Relaxed structures from a DFT study of interstitial Li at the coherent twin boundary on (111) in BAs (F-43m); a rotation twin

They can include metastable forms, forms that only their symmetry keeps from distorting, and reference structures, such as a clean host or a free molecule. Many lattices were held, and may come from another functional. Learned potentials proposed many of the starting structures, and made any amorphous part.

A periodic cell with the fault and a point defect at one site (144 As, 144 B and 1 Li atoms, charge +1), relaxed in r2SCAN:
289
Lattice="10.1538 -5.8623 0 0 11.7246 0 0 0 33.2042" pbc="T T T"
As 5.077 -2.932 2.04
As 8.455 -2.93 2.035
As 3.386 -0.006 2.035
As 6.767 0 2.039
As 10.149 0.003 2.035
As 1.692 2.931 2.036
As 5.082 2.932 2.035
As 8.461 2.931 2.04
As 3.388 5.866 2.035
As 6.77 5.863 2.038
As 10.152 5.856 2.035
As 1.692 8.791 2.038
B 10.15 -3.911 2.713
B 5.078 -0.978 2.734
B 8.46 -0.977 2.729
B 3.388 1.952 2.713
B 6.77 1.953 2.734
B 1.692 4.889 2.713
B 5.078 4.885 2.729
B 8.46 4.884 2.734
B 0 7.818 2.734
B 3.385 7.818 2.734
B 6.768 7.815 2.734
B 1.692 10.745 2.729
As 10.113 -3.933 4.776
As 5.079 -0.983 4.808
As 8.441 -0.966 4.8
As 3.425 1.929 4.776
As 6.775 1.954 4.807
As 10.15 1.958 4.807
As 1.692 4.931 4.777
As 5.097 4.896 4.8
As 8.46 4.879 4.807
As 3.388 7.82 4.807
As 6.764 7.816 4.808
As 1.692 10.723 4.8
B 3.39 -1.956 5.507
B 6.766 -1.959 5.507
B 10.117 -1.933 5.49
B 1.692 0.932 5.489
B 5.096 0.965 5.51
B 8.463 0.981 5.507
B 3.423 3.929 5.489
B 6.773 3.904 5.507
B 10.149 3.906 5.507
B 5.075 6.843 5.507
B 8.443 6.827 5.51
B 1.692 6.861 5.51
Li 1.694 2.928 6.187
As 6.763 -1.953 7.579
As 10.114 -1.932 7.61
As 1.693 0.929 7.61
As 5.081 0.974 7.58
As 8.457 0.982 7.579
As 3.425 3.931 7.61
As 6.776 3.909 7.579
As 10.152 3.901 7.579
As 1.693 6.843 7.58
As 5.082 6.844 7.579
As 8.458 6.837 7.58
As 3.387 9.763 7.579
B 5.077 -2.932 8.276
B 8.444 -2.939 8.282
B 3.401 -0.013 8.283
B 6.771 -0.002 8.276
B 10.152 0.019 8.282
B 1.693 2.93 8.317
B 5.096 2.923 8.282
B 8.462 2.931 8.276
B 10.139 5.849 8.282
B 3.388 5.882 8.282
B 6.768 5.861 8.276
B 1.693 8.795 8.276
As 5.078 -2.931 10.37
As 8.458 -2.933 10.375
As 3.39 -0.003 10.376
As 6.771 -0.001 10.37
As 1.693 2.931 10.392
As 5.083 2.929 10.375
As 8.463 2.931 10.37
As 0 5.867 10.375
As 3.387 5.868 10.376
As 6.769 5.862 10.37
As 10.151 5.859 10.375
As 1.693 8.795 10.37
B 6.768 -1.953 11.066
B 10.15 -1.951 11.066
B 1.693 0.971 11.066
B 5.08 0.976 11.067
B 8.461 0.978 11.066
B 3.39 3.911 11.066
B 6.772 3.909 11.066
B 1.693 6.842 11.067
B 5.08 6.841 11.067
B 8.46 6.838 11.067
B 0 9.768 11.066
B 3.386 9.768 11.066
As 8.462 -4.885 13.136
As 3.386 -1.954 13.136
As 6.77 -1.953 13.136
As 1.694 0.976 13.137
As 5.079 0.977 13.136
As 8.462 0.978 13.136
As 0 3.909 13.137
As 3.387 3.909 13.137
As 6.771 3.909 13.136
As 1.694 6.841 13.136
As 5.079 6.84 13.136
As 0.001 9.77 13.136
B 6.77 -3.907 13.824
B 1.693 -0.978 13.823
B 5.078 -0.977 13.824
B 8.461 -0.976 13.823
B 0 1.954 13.823
B 3.386 1.954 13.823
B 6.77 1.955 13.824
B 1.693 4.886 13.823
B 5.079 4.886 13.823
B 8.463 4.885 13.824
B 0.001 7.817 13.824
B 3.386 7.817 13.824
As 6.77 -3.907 15.896
As 1.694 -0.976 15.895
As 5.078 -0.976 15.895
As 8.462 -0.976 15.896
As 0.001 1.955 15.895
As 3.386 1.955 15.895
As 6.771 1.955 15.896
As 1.694 4.886 15.895
As 5.078 4.886 15.896
As 8.463 4.886 15.896
As 0.001 7.817 15.896
As 3.386 7.817 15.896
B 5.078 -2.93 16.584
B 8.462 -2.93 16.583
B 0.001 0.001 16.583
B 3.386 0.001 16.583
B 6.77 0.001 16.583
B 1.693 2.932 16.583
B 5.078 2.932 16.583
B 8.463 2.932 16.584
B 0.001 5.863 16.583
B 3.386 5.863 16.583
B 6.77 5.863 16.584
B 1.693 8.794 16.584
As 5.078 -2.93 18.656
As 8.463 -2.93 18.655
As 0.001 0.001 18.656
As 3.386 0.001 18.655
As 6.77 0.001 18.655
As 1.693 2.932 18.655
As 5.078 2.932 18.656
As 8.463 2.932 18.655
As 0.001 5.863 18.656
As 3.386 5.863 18.655
As 6.77 5.863 18.655
As 1.693 8.794 18.655
B 8.462 -4.885 19.344
B 3.385 -1.953 19.344
B 6.77 -1.953 19.344
B 1.693 0.978 19.344
B 5.078 0.978 19.344
B 8.462 0.978 19.344
B 0.001 3.909 19.344
B 3.385 3.909 19.344
B 6.77 3.909 19.344
B 1.693 6.84 19.344
B 5.078 6.84 19.344
B 0.001 9.771 19.344
As 8.462 -4.884 21.415
As 3.385 -1.953 21.415
As 6.77 -1.953 21.415
As 1.693 0.978 21.415
As 5.078 0.978 21.415
As 8.462 0.978 21.415
As 0.001 3.909 21.415
As 3.385 3.909 21.415
As 6.77 3.909 21.415
As 1.693 6.84 21.415
As 5.078 6.84 21.415
As 0.001 9.771 21.415
B 6.77 -3.907 22.104
B 1.693 -0.976 22.104
B 5.077 -0.976 22.104
B 8.462 -0.976 22.104
B 0 1.955 22.104
B 3.385 1.955 22.104
B 6.77 1.955 22.104
B 1.693 4.886 22.104
B 5.077 4.886 22.104
B 8.462 4.886 22.104
B 0 7.817 22.104
B 3.385 7.817 22.104
As 6.77 -3.907 24.174
As 1.693 -0.976 24.174
As 5.077 -0.976 24.174
As 8.462 -0.976 24.174
As 0 1.955 24.174
As 3.385 1.955 24.174
As 6.77 1.955 24.174
As 1.693 4.886 24.174
As 5.077 4.886 24.174
As 8.462 4.886 24.174
As 0 7.817 24.174
As 3.385 7.817 24.174
B 5.077 -2.93 24.864
B 8.462 -2.93 24.864
B 0 0.001 24.865
B 3.385 0.001 24.864
B 6.769 0.001 24.864
B 1.692 2.932 24.864
B 5.077 2.932 24.864
B 8.462 2.932 24.864
B 0 5.863 24.865
B 3.385 5.863 24.864
B 6.769 5.863 24.864
B 1.692 8.794 24.864
As 5.077 -2.931 26.957
As 8.461 -2.931 26.957
As 0 0 26.957
As 3.384 0 26.957
As 6.769 0 26.957
As 1.692 2.931 26.957
As 5.077 2.931 26.957
As 8.461 2.931 26.957
As 0 5.863 26.957
As 3.384 5.862 26.957
As 6.769 5.863 26.957
As 1.692 8.794 26.957
B 6.769 -3.908 27.652
B 1.692 -0.977 27.652
B 5.077 -0.977 27.652
B 8.461 -0.977 27.652
B 0 1.955 27.652
B 3.384 1.954 27.652
B 6.769 1.954 27.652
B 1.692 4.885 27.652
B 5.077 4.886 27.652
B 8.461 4.886 27.652
B 0 7.817 27.652
B 3.384 7.817 27.652
As 6.769 -3.908 29.719
As 1.692 -0.977 29.719
As 5.076 -0.977 29.719
As 8.461 -0.977 29.719
As 0 1.954 29.719
As 3.384 1.954 29.719
As 6.769 1.954 29.719
As 1.692 4.885 29.719
As 5.077 4.885 29.72
As 8.461 4.885 29.719
As -0.001 7.816 29.719
As 3.384 7.816 29.719
B 8.461 -4.885 30.409
B 3.384 -1.955 30.409
B 6.768 -1.954 30.409
B 1.692 0.977 30.409
B 5.077 0.977 30.409
B 8.461 0.977 30.409
B 0 3.908 30.409
B 3.384 3.908 30.409
B 6.769 3.908 30.409
B 1.692 6.839 30.409
B 5.077 6.84 30.409
B 0 9.77 30.409
As 8.461 -4.886 32.48
As 6.768 -1.954 32.48
As 10.153 -1.954 32.48
As 1.692 0.976 32.48
As 5.077 0.977 32.48
As 8.46 0.978 32.48
As 3.385 3.908 32.48
As 6.77 3.908 32.48
As 1.692 6.839 32.48
As 5.078 6.84 32.48
As -0.001 9.769 32.48
As 3.384 9.769 32.48
B 5.077 -2.931 33.172
B 8.46 -2.931 33.169
B 3.385 -0.002 33.169
B 6.769 0 33.171
B 10.153 0.001 33.169
B 1.692 2.931 33.169
B 5.078 2.931 33.169
B 8.461 2.931 33.172
B 3.385 5.863 33.169
B 6.769 5.862 33.171
B 1.692 8.793 33.171
B 0 11.723 33.169

A periodic cell with the fault and a point defect at one site (144 As, 144 B and 1 Li atoms, charge +1), relaxed in r2SCAN:
289
Lattice="10.1538 -5.8623 0 0 11.7246 0 0 0 33.2042" pbc="T T T"
As 8.459 -2.933 2.045
As 3.38 -0.008 2.039
As 6.768 -0.007 2.04
As 10.149 0 2.043
As 1.683 2.932 2.039
As 5.074 2.93 2.041
As 8.464 2.931 2.04
As 3.377 5.865 2.04
As 6.77 5.865 2.04
As 10.152 5.862 2.044
As 1.689 8.792 2.045
As 5.074 8.79 2.043
B 6.767 -3.908 2.739
B 10.149 -3.911 2.739
B 5.074 -0.98 2.734
B 8.46 -0.979 2.739
B 3.378 1.951 2.717
B 6.769 1.951 2.718
B 10.152 1.952 2.739
B 1.688 4.885 2.733
B 5.074 4.888 2.718
B 8.46 4.884 2.734
B 3.382 7.817 2.739
B 1.688 10.745 2.739
As 6.769 -3.906 4.812
As 10.144 -3.91 4.812
As 5.073 -1.002 4.805
As 8.46 -0.984 4.812
As 3.339 1.928 4.78
As 6.806 1.929 4.781
As 1.668 4.895 4.805
As 5.072 4.93 4.782
As 8.477 4.895 4.806
As 0.001 7.815 4.812
As 3.378 7.819 4.812
As 1.686 10.74 4.812
B 8.456 -4.883 5.512
B 6.771 -1.957 5.512
B 10.147 -1.96 5.512
B 5.073 0.931 5.494
B 1.669 0.964 5.514
B 8.477 0.964 5.514
B 3.342 3.928 5.493
B 6.802 3.927 5.494
B 1.69 6.843 5.512
B 5.073 6.86 5.514
B -0.001 9.765 5.512
B 3.376 9.768 5.512
Li 5.065 2.925 6.193
As 8.463 -4.882 7.584
As 6.768 -1.963 7.583
As 10.143 -1.955 7.584
As 5.073 0.928 7.615
As 1.685 0.973 7.585
As 8.462 0.973 7.585
As 3.34 3.93 7.615
As 6.804 3.929 7.614
As 1.684 6.842 7.583
As 5.074 6.842 7.585
As 0.003 9.77 7.583
As 3.379 9.762 7.584
B 8.458 -2.933 8.28
B 3.365 -0.015 8.287
B 6.782 -0.015 8.287
B 10.152 -0.003 8.28
B 1.67 2.922 8.287
B 5.073 2.929 8.321
B 8.476 2.922 8.286
B 3.378 5.881 8.287
B 6.769 5.88 8.286
B 10.149 5.859 8.28
B 1.689 8.791 8.28
B 5.073 8.794 8.28
As 8.458 -2.933 10.375
As 3.377 -0.006 10.38
As 6.77 -0.005 10.38
As 10.151 -0.003 10.375
As 1.684 2.927 10.38
As 5.073 2.929 10.396
As 8.462 2.927 10.379
As 3.38 5.866 10.38
As 6.767 5.865 10.38
As 10.149 5.859 10.374
As 1.688 8.791 10.374
As 5.073 8.793 10.375
B 6.766 -1.959 11.071
B 10.148 -1.955 11.071
B 1.686 0.973 11.072
B 5.073 0.969 11.071
B 8.46 0.974 11.072
B 3.376 3.909 11.071
B 6.77 3.909 11.071
B 10.152 3.907 11.071
B 1.687 6.839 11.071
B 5.074 6.84 11.072
B 8.46 6.839 11.071
B 3.38 9.766 11.071
As 6.766 -1.957 13.14
As 10.15 -1.956 13.14
As 1.688 0.975 13.141
As 5.074 0.974 13.141
As 8.459 0.975 13.141
As 3.38 3.907 13.141
As 6.767 3.907 13.141
As 10.151 3.907 13.14
As 1.689 6.838 13.14
As 5.074 6.839 13.141
As 8.459 6.838 13.14
As 3.381 9.768 13.14
B 10.15 -3.91 13.828
B 5.073 -0.98 13.828
B 8.458 -0.979 13.829
B 3.381 1.952 13.827
B 6.766 1.952 13.827
B 10.151 1.953 13.828
B 1.687 4.884 13.828
B 5.073 4.884 13.827
B 8.459 4.884 13.828
B 3.381 7.815 13.829
B 6.766 7.815 13.828
B 1.689 10.746 13.828
As 10.151 -3.91 15.9
As 5.074 -0.979 15.9
As 8.458 -0.979 15.9
As 3.381 1.953 15.9
As 6.766 1.953 15.9
As 10.151 1.953 15.9
As 1.689 4.884 15.9
As 5.074 4.884 15.9
As 8.458 4.884 15.9
As 3.381 7.815 15.901
As 6.767 7.815 15.9
As 1.689 10.746 15.9
B 8.458 -2.933 16.589
B 3.381 -0.002 16.588
B 6.766 -0.001 16.588
B 10.151 -0.001 16.588
B 1.689 2.93 16.588
B 5.074 2.93 16.588
B 8.459 2.93 16.588
B 3.381 5.861 16.588
B 6.766 5.861 16.588
B 10.151 5.861 16.588
B 1.689 8.792 16.589
B 5.074 8.792 16.588
As 8.459 -2.933 18.66
As 3.382 -0.002 18.66
As 6.766 -0.002 18.66
As 10.151 -0.002 18.661
As 1.69 2.93 18.66
As 5.074 2.93 18.66
As 8.459 2.93 18.66
As 3.382 5.861 18.66
As 6.766 5.861 18.66
As 10.151 5.861 18.661
As 1.69 8.792 18.66
As 5.074 8.792 18.661
B 6.766 -1.956 19.349
B 10.151 -1.956 19.349
B 1.69 0.976 19.349
B 5.074 0.976 19.349
B 8.459 0.975 19.349
B 3.382 3.906 19.349
B 6.766 3.907 19.349
B 10.151 3.907 19.349
B 1.69 6.838 19.349
B 5.074 6.838 19.349
B 8.459 6.838 19.349
B 3.382 9.769 19.349
As 6.767 -1.956 21.42
As 10.152 -1.956 21.42
As 1.69 0.976 21.42
As 5.075 0.976 21.42
As 8.46 0.976 21.42
As 3.382 3.907 21.42
As 6.767 3.907 21.42
As 10.152 3.907 21.42
As 1.69 6.838 21.42
As 5.075 6.838 21.42
As 8.459 6.838 21.42
As 3.383 9.769 21.42
B 10.152 -3.91 22.109
B 5.075 -0.979 22.109
B 8.459 -0.979 22.109
B 3.382 1.953 22.109
B 6.767 1.953 22.109
B 10.152 1.952 22.109
B 1.69 4.884 22.109
B 5.075 4.883 22.109
B 8.459 4.884 22.109
B 3.383 7.815 22.109
B 6.767 7.815 22.109
B 1.69 10.746 22.109
As 10.152 -3.909 24.179
As 5.075 -0.978 24.179
As 8.46 -0.978 24.179
As 3.383 1.953 24.179
As 6.768 1.953 24.179
As 10.152 1.953 24.179
As 1.691 4.884 24.179
As 5.075 4.884 24.179
As 8.46 4.884 24.179
As 3.383 7.815 24.179
As 6.768 7.815 24.179
As 1.691 10.746 24.179
B 8.46 -2.933 24.869
B 3.383 -0.001 24.869
B 6.767 -0.001 24.869
B 10.152 -0.001 24.869
B 1.69 2.93 24.869
B 5.075 2.93 24.869
B 8.46 2.93 24.869
B 3.383 5.861 24.869
B 6.767 5.861 24.869
B 10.152 5.861 24.869
B 1.691 8.792 24.869
B 5.075 8.792 24.869
As 8.459 -2.933 26.962
As 3.382 -0.001 26.962
As 6.767 -0.001 26.962
As 10.152 -0.001 26.962
As 1.69 2.93 26.962
As 5.075 2.93 26.962
As 8.459 2.93 26.962
As 3.383 5.861 26.962
As 6.767 5.861 26.962
As 10.152 5.861 26.962
As 1.69 8.792 26.962
As 5.075 8.792 26.962
B 10.152 -3.91 27.657
B 5.075 -0.978 27.657
B 8.46 -0.978 27.657
B 3.383 1.953 27.657
B 6.767 1.953 27.657
B 10.152 1.953 27.656
B 1.691 4.884 27.657
B 5.075 4.884 27.657
B 8.46 4.884 27.657
B 3.383 7.815 27.656
B 6.767 7.815 27.657
B 1.69 10.746 27.657
As 10.152 -3.909 29.724
As 5.075 -0.978 29.724
As 8.459 -0.978 29.724
As 3.382 1.953 29.724
As 6.767 1.953 29.724
As 10.152 1.953 29.724
As 1.69 4.884 29.724
As 5.075 4.885 29.724
As 8.459 4.885 29.724
As 3.382 7.815 29.724
As 6.767 7.815 29.724
As 1.69 10.746 29.724
B 6.767 -1.955 30.414
B 10.152 -1.955 30.414
B 1.69 0.976 30.414
B 5.075 0.976 30.414
B 8.46 0.976 30.414
B 3.383 3.907 30.414
B 6.767 3.907 30.413
B 10.152 3.907 30.414
B 1.69 6.839 30.414
B 5.075 6.839 30.414
B 8.46 6.839 30.414
B 3.382 9.769 30.414
As 6.767 -1.956 32.484
As 10.15 -1.955 32.484
As 1.69 0.976 32.484
As 5.075 0.975 32.484
As 8.459 0.976 32.484
As 3.381 3.908 32.485
As 6.768 3.908 32.484
As 10.152 3.908 32.484
As 1.689 6.839 32.484
As 5.075 6.839 32.484
As 8.46 6.839 32.485
As 3.382 9.768 32.484
B 8.459 -2.932 33.177
B 3.382 -0.003 33.173
B 6.767 -0.003 33.174
B 10.151 -0.001 33.176
B 1.689 2.93 33.173
B 5.075 2.93 33.173
B 8.46 2.93 33.174
B 3.381 5.862 33.174
B 6.768 5.862 33.174
B 10.152 5.861 33.176
B 1.69 8.793 33.177
B 5.075 8.792 33.176

A periodic cell with the fault and a point defect at one site (144 As, 144 B and 1 Li atoms, charge +1), relaxed in r2SCAN:
289
Lattice="10.1538 -5.8623 0 0 11.7246 0 0 0 33.2042" pbc="T T T"
As 5.08 -2.929 2.046
As 8.465 -2.929 2.046
As 0.003 0.002 2.046
As 3.388 0.002 2.047
As 6.772 0.002 2.046
As 1.696 2.933 2.047
As 5.08 2.933 2.047
As 8.465 2.933 2.047
As 0.003 5.865 2.046
As 3.388 5.864 2.046
As 6.773 5.864 2.047
As 1.696 8.795 2.046
B 6.773 -3.906 2.737
B 1.695 -0.975 2.736
B 5.08 -0.975 2.736
B 8.465 -0.975 2.736
B 0.003 1.956 2.736
B 3.388 1.956 2.737
B 6.773 1.956 2.736
B 1.696 4.888 2.736
B 5.08 4.888 2.736
B 8.465 4.888 2.736
B 0.003 7.819 2.737
B 3.388 7.818 2.736
As 6.772 -3.907 4.808
As 1.695 -0.977 4.807
As 5.08 -0.977 4.807
As 8.464 -0.975 4.807
As 0.002 1.956 4.808
As 3.388 1.956 4.808
As 6.773 1.956 4.808
As 1.695 4.888 4.807
As 5.081 4.888 4.808
As 8.466 4.887 4.807
As 0.003 7.818 4.808
As 3.388 7.817 4.807
B 8.465 -4.883 5.499
B 3.388 -1.954 5.496
B 6.773 -1.953 5.499
B 1.695 0.978 5.496
B 5.081 0.978 5.496
B 8.465 0.979 5.499
B 0.002 3.911 5.496
B 3.388 3.911 5.496
B 6.774 3.911 5.496
B 1.695 6.841 5.499
B 5.081 6.841 5.499
B 0.003 9.772 5.499
As 8.463 -4.883 7.57
As 6.772 -1.954 7.57
As 10.151 -1.949 7.565
As 1.692 0.976 7.566
As 5.084 0.976 7.566
As 8.466 0.98 7.57
As 3.388 3.914 7.566
As 6.778 3.913 7.565
As 1.694 6.841 7.57
As 5.082 6.841 7.57
As 0.003 9.77 7.57
As 3.388 9.765 7.565
B 3.388 -0.002 8.245
B 1.693 2.934 8.245
B 5.083 2.934 8.245
B 5.081 -2.93 8.266
B 8.464 -2.93 8.266
B 0.001 0 8.262
B 6.776 0 8.261
B 8.466 2.933 8.266
B 0.003 5.865 8.266
B 3.388 5.867 8.262
B 6.773 5.864 8.266
B 1.695 8.794 8.266
As 3.388 -0.044 10.33
As 1.656 2.956 10.33
As 5.121 2.956 10.33
As 5.084 -2.934 10.361
As 8.46 -2.93 10.361
As 6.793 -0.01 10.355
As 8.471 2.932 10.361
As 0.002 5.869 10.361
As 3.388 5.887 10.355
As 6.775 5.869 10.361
As 10.137 5.852 10.355
As 1.693 8.791 10.361
B 1.658 0.957 11.049
B 5.118 0.956 11.049
B 3.388 3.953 11.049
B 8.462 -4.88 11.066
B 6.771 -1.958 11.066
B 10.138 -1.942 11.068
B 8.468 0.982 11.066
B 6.792 3.92 11.068
B 1.691 6.842 11.066
B 5.085 6.842 11.066
B 0.005 9.767 11.066
B 3.388 9.75 11.068
Li 3.387 1.956 11.755
As 3.388 -1.957 13.136
As 6.778 -1.958 13.136
As 8.472 0.977 13.136
As 0 3.912 13.136
As 6.777 3.912 13.136
As 1.694 6.847 13.136
As 5.083 6.847 13.136
As 8.458 6.84 13.136
As -0.001 9.766 13.136
As 1.655 0.955 13.168
As 5.121 0.955 13.168
As 3.389 3.957 13.168
B 6.772 -3.907 13.831
B 10.138 -3.899 13.837
B 5.083 -0.996 13.837
B 8.463 -0.975 13.831
B 6.792 1.964 13.837
B 1.68 4.899 13.837
B 5.097 4.899 13.837
B 8.467 4.888 13.831
B 0.004 7.817 13.831
B 3.388 7.816 13.831
B 1.693 10.728 13.837
B 3.388 1.955 13.873
As 6.773 -3.907 15.904
As 10.153 -3.906 15.909
As 5.082 -0.98 15.909
As 8.465 -0.976 15.904
As 3.388 1.956 15.927
As 6.778 1.956 15.909
As 1.693 4.89 15.909
As 5.084 4.89 15.909
As 8.465 4.887 15.904
As 0.004 7.818 15.904
As 3.388 7.817 15.904
As 1.695 10.744 15.909
B 5.08 -2.933 16.596
B 8.462 -2.928 16.595
B 0.002 0.001 16.594
B 3.388 -0.005 16.596
B 6.774 0.001 16.594
B 1.69 2.935 16.596
B 5.086 2.936 16.596
B 8.468 2.934 16.595
B 0 5.865 16.596
B 3.388 5.865 16.594
B 6.776 5.865 16.596
B 1.696 8.791 16.595
As 5.08 -2.931 18.667
As 8.464 -2.929 18.667
As 0.003 0.001 18.667
As 3.388 0 18.669
As 6.773 0.001 18.666
As 1.694 2.933 18.669
As 5.082 2.933 18.669
As 8.466 2.933 18.667
As 0.002 5.864 18.667
As 3.388 5.864 18.666
As 6.773 5.864 18.667
As 1.696 8.794 18.667
B 8.465 -4.884 19.355
B 3.388 -1.955 19.355
B 6.772 -1.953 19.355
B 1.695 0.978 19.354
B 5.08 0.978 19.354
B 8.464 0.979 19.355
B 0.002 3.91 19.355
B 3.388 3.91 19.354
B 6.774 3.91 19.355
B 1.695 6.84 19.355
B 5.08 6.84 19.355
B 0.004 9.772 19.355
As 8.465 -4.884 21.427
As 3.387 -1.953 21.427
As 6.772 -1.952 21.427
As 1.695 0.978 21.427
As 5.08 0.978 21.427
As 8.464 0.979 21.427
As 0.003 3.91 21.427
As 3.388 3.91 21.427
As 6.773 3.91 21.427
As 1.695 6.841 21.427
As 5.08 6.84 21.427
As 0.003 9.772 21.426
B 6.772 -3.907 22.114
B 1.695 -0.976 22.114
B 5.08 -0.976 22.114
B 8.464 -0.976 22.115
B 0.003 1.955 22.114
B 3.387 1.955 22.114
B 6.772 1.955 22.115
B 1.695 4.887 22.114
B 5.08 4.886 22.115
B 8.465 4.887 22.114
B 0.003 7.818 22.114
B 3.387 7.817 22.114
As 6.772 -3.907 24.184
As 1.695 -0.975 24.185
As 5.08 -0.975 24.185
As 8.464 -0.975 24.185
As 0.003 1.956 24.185
As 3.387 1.956 24.185
As 6.772 1.956 24.185
As 1.695 4.887 24.185
As 5.08 4.887 24.185
As 8.464 4.887 24.185
As 0.003 7.818 24.184
As 3.387 7.818 24.185
B 5.079 -2.93 24.874
B 8.464 -2.93 24.874
B 0.003 0.002 24.874
B 3.387 0.001 24.874
B 6.772 0.002 24.874
B 1.695 2.933 24.874
B 5.079 2.933 24.874
B 8.464 2.933 24.874
B 0.002 5.864 24.874
B 3.387 5.864 24.874
B 6.772 5.864 24.874
B 1.695 8.795 24.874
As 5.079 -2.929 26.967
As 8.464 -2.929 26.967
As 0.002 0.002 26.967
As 3.387 0.002 26.967
As 6.772 0.002 26.967
As 1.695 2.933 26.967
As 5.079 2.933 26.968
As 8.464 2.933 26.967
As 0.003 5.864 26.967
As 3.387 5.864 26.967
As 6.772 5.864 26.967
As 1.695 8.796 26.967
B 6.772 -3.906 27.661
B 1.695 -0.975 27.661
B 5.08 -0.975 27.661
B 8.464 -0.975 27.661
B 0.003 1.956 27.661
B 3.387 1.956 27.661
B 6.772 1.956 27.661
B 1.695 4.887 27.661
B 5.08 4.887 27.661
B 8.464 4.887 27.661
B 0.003 7.819 27.661
B 3.387 7.819 27.661
As 6.772 -3.906 29.729
As 1.695 -0.975 29.729
As 5.079 -0.974 29.729
As 8.464 -0.975 29.729
As 0.002 1.957 29.729
As 3.387 1.956 29.729
As 6.772 1.956 29.729
As 1.695 4.887 29.729
As 5.079 4.888 29.729
As 8.464 4.888 29.729
As 0.002 7.819 29.729
As 3.387 7.819 29.729
B 8.464 -4.883 30.418
B 3.387 -1.952 30.418
B 6.772 -1.952 30.418
B 1.695 0.979 30.418
B 5.079 0.98 30.418
B 8.464 0.979 30.418
B 0.003 3.911 30.418
B 3.387 3.911 30.418
B 6.772 3.911 30.418
B 1.695 6.842 30.418
B 5.08 6.842 30.418
B 0.003 9.773 30.418
As 8.464 -4.883 32.489
As 3.387 -1.952 32.489
As 6.772 -1.952 32.489
As 1.695 0.979 32.489
As 5.08 0.979 32.489
As 8.464 0.979 32.489
As 0.003 3.91 32.489
As 3.387 3.911 32.489
As 6.772 3.911 32.49
As 1.695 6.842 32.489
As 5.08 6.842 32.489
As 0.003 9.773 32.489
B 5.08 -2.929 33.179
B 8.464 -2.929 33.179
B 0.003 0.003 33.179
B 3.387 0.003 33.179
B 6.772 0.003 33.179
B 1.695 2.934 33.179
B 5.08 2.934 33.179
B 8.465 2.934 33.179
B 0.003 5.865 33.179
B 3.388 5.865 33.179
B 6.772 5.865 33.179
B 1.695 8.796 33.179
